{"formula": "Zn2HgSe3", "sg": "Cc, #9", "xc": "GW (G₀W₀@HSE06)", "calculated band gap [eV]": 1.77}
{"formula": "(211)-oriented A15 Cr3Ge surface", "case": "spin polarisation off", "xc": "DFT (PBEsol)", "surface energy per unit area [J m-2]": 2.87}